First-principles data

clean m-WO3(001), ligand transfer O* + Hhfac → O-H* + hfac*, which hands hfac to a top W atom (originally bonded to 5 O), 1.08 nm² cell
functional: HSE06-D3(BJ)//r2SCAN+rVV10
remark: not checked against measurements
adsorption energy before reaction (negative if bound): -0.80 eV

Si3N4(0001) (β phase) covered by NH2 at 6.0 per nm² and NH at 6.0 per nm², etch step (*N)Si(OH)3 + H2O(g) → *NH + Si(OH)4(g) (H2O breaking the last Si-N back bond; once the site has reacted with 2 H2O), 1.50 nm² cell
functional: RPBE//r2SCAN+rVV10
remark: not checked against measurements
adsorption energy before reaction (negative if bound): -0.15 eV
reaction energy (from the separated reactants to the separated products): -0.88 eV
reaction energy (from the separated reactants to the adsorbed products, before desorption): -1.06 eV
desorption energy of the gaseous product: 0.17 eV

(100) germanium with a 2×1 dimer reconstruction and every dimer atom singly Cl-terminated, etch step (*Ge)2(*GeCl)GeCl + H2O(g) → (*Ge)2GeCl(OH) + *GeHCl (H2O breaking the Ge-Ge dimer bond), 1.28 nm² cell
functional: r2SCAN+rVV10
remark: not checked against measurements
adsorption energy before reaction (negative if bound): -0.41 eV
reaction energy (from the separated reactants to the product): 0.55 eV
reaction energy (from the separated reactants to the product, at the best site found): 0.42 eV

α-cristobalite SiO2(101) with 4.9 Si-H per nm², etch step (*O)3SiH + HCl(g) → (*O)2SiHCl + *OH (HCl breaking the Si-O back bond), 1.63 nm² cell
functional: r2SCAN+rVV10
remark: not checked against measurements
adsorption energy before reaction (negative if bound): -0.27 eV
reaction energy (from the separated reactants to the product): 0.67 eV
reaction energy (from the separated reactants to the product, at the best site found): 0.11 eV

4H-SiC(000-1) with single-bilayer steps and hydrogen passivation everywhere but the reaction site, reaction SiHCl3(g) → SiHCl2* + Cl* (dissociative adsorption; SiHCl2 goes to the C atom and Cl to the Si atom) at an atom of a step's edge and the lower terrace's nearest (bare Si and bare C), 2.62 nm² cell
functional: HSE06-D3(BJ)//r2SCAN+rVV10
remark: not checked against measurements
adsorption energy before reaction (negative if bound): -0.72 eV
reaction energy (from the separated reactants to the product): -2.60 eV

clean stepped Si(001)-2×1 with rebonded SB steps, reaction C2H4(g) → C2H4* (addition to dangling bonds; one C atom bonds to each site) at two neighbouring rebonded atoms at a step's foot (bare Si and bare Si), 4.73 nm² cell
functional: RPBE//r2SCAN+rVV10
remark: not checked against measurements; the steps were kept buckled, though a level form with spins is lower in some methods
adsorption energy before reaction (negative if bound): -0.22 eV

clean α-MoO3(010), ligand transfer O* + TiF4 → O-TiF3* + F*, which hands F to a top Mo atom (originally bonded to 6 O), 1.29 nm² cell
functional: rev-vdW-DF2//r2SCAN+rVV10
remark: not checked against measurements; the slab may be too thin
adsorption energy before reaction (negative if bound): -0.27 eV
reaction energy (from the separated reactants to the product): 0.55 eV

hydroxylated In2O3 (bixbyite) (111), 3.4 bridging OH/nm^2, reaction O-H* + GaEt3 → O-GaEt2* + C2H6 (first ligand exchange), 1.78 nm² cell
functional: rev-vdW-DF2//r2SCAN+rVV10
remark: not checked against measurements
adsorption energy before reaction (negative if bound): -1.26 eV
reaction energy (from the separated reactants to the separated products): -1.88 eV
reaction energy (from the separated reactants to the separated products, at the best site found): -2.01 eV
reaction energy (from the separated reactants to the adsorbed products, before desorption): -2.15 eV
desorption energy of the gaseous product: 0.27 eV

hydroxylated m-ZrO2(-111) with 4.5 bridging OH groups per nm², reaction O-Hf(NEtMe)3* + H2O → O-Hf(NEtMe)2(OH)* + HNEtMe (co-reactant's ligand exchange; following O-H* + Hf(NEtMe)4 → O-Hf(NEtMe)3* + HNEtMe; the grafted Hf is bonded to two O of the surface), 1.33 nm² cell
functional: rev-vdW-DF2//r2SCAN+rVV10
remark: not checked against measurements
adsorption energy before reaction (negative if bound): -1.14 eV
reaction energy (from the separated reactants to the separated products): -0.70 eV
reaction energy (from the separated reactants to the separated products, at the best site found): -0.83 eV
reaction energy (from the separated reactants to the adsorbed products, before desorption): -0.73 eV
desorption energy of the gaseous product: 0.03 eV

Si0.5Ge0.5(100)-(2×1), with one H on each dimer atom, etch step (*Ge)2(*SiH)GeH + H2O(g) → (*Ge)2(*SiH)Ge(OH) + H2(g) (H2O replacing H), 1.22 nm² cell
functional: rev-vdW-DF2//r2SCAN+rVV10
remark: not checked against measurements; one random arrangement of the alloy
adsorption energy before reaction (negative if bound): -0.22 eV
reaction energy (from the separated reactants to the separated products): -0.03 eV
reaction energy (from the separated reactants to the adsorbed products, before desorption): -0.10 eV
desorption energy of the gaseous product: 0.07 eV

adsorbate-free CoSi2(111) slab with a Si–Co–Si surface trilayer, etch step HCl(g) → Cl (on 1 Si) + H (on 1 Co and 1 Si) (HCl breaking its H-Cl bond), 1.10 nm² cell
functional: r2SCAN+rVV10
remark: not checked against measurements
adsorption energy before reaction (negative if bound): -0.21 eV
reaction energy (from the separated reactants to the product): -1.69 eV

hydroxylated m-HfO2(001) with 7.6 bridging OH groups per nm², reaction O-H* + TaCl5 → O-TaCl4* + HCl (first ligand exchange), 1.06 nm² cell
functional: rev-vdW-DF2//r2SCAN+rVV10
remark: not checked against measurements
adsorption energy before reaction (negative if bound): -1.84 eV
reaction energy (from the separated reactants to the separated products, at the best site found): -1.63 eV